Computed values

monoclinic Hf0.5Zr0.5O2 (P21/c) alloyed with Si and Ce at 6.25% and 6.25% of the metal sites, respectively, zero pressure, one Hf14Zr14Si2Ce2O64 SQS by DFT-PBEsol (remark: not checked against measurements; the monoclinic phase is strongly distorted) -> shortest axis of the pseudocubic unit cell 5.129 Å, length of the middle pseudocubic axis 5.144 Å, largest of the three pseudocubic cell lengths 5.362 Å
polar orthorhombic (Pca21) ZrO2 with Ga on 6.25% of the cation sites and compensating vacancies on 1.56% of the O sites, polar-phase (001) in-plane lattice, ε_∥ = -1%, this phase in its lowest-energy epitaxial orientation, single quasirandom Zr30Ga2O63 supercell by DFT-PBEsol (remark: not checked against measurements) -> shortest axis of the pseudocubic unit cell 4.991 Å, length of the middle pseudocubic axis 5.100 Å, largest of the three pseudocubic cell lengths 5.195 Å
monoclinic (P21/c) ZrO2 with Y on 12.5% of the cation sites and compensating vacancies on 3.12% of the O sites, clamped to the polar phase's (001) plane at -2% biaxial strain, in its own lowest orientation, one quasi-random Zr28Y4O62 cell by r2SCAN+rVV10 (remark: not checked against measurements) -> shortest axis of the pseudocubic unit cell 4.999 Å, length of the middle pseudocubic axis 5.177 Å, largest of the three pseudocubic cell lengths 5.410 Å
antipolar o-HfO2 (Pbca) with 6.25% La cation substitution compensated by 1.56% vacancies on the O sublattice, polar-phase (111) in-plane lattice, ε_∥ = +2%, this phase in its lowest-energy epitaxial orientation, single quasirandom Hf30La2O63 supercell by r2SCAN+rVV10 (remark: not checked against measurements) -> shortest axis of the pseudocubic unit cell 5.089 Å, length of the middle pseudocubic axis 5.114 Å, largest of the three pseudocubic cell lengths 5.287 Å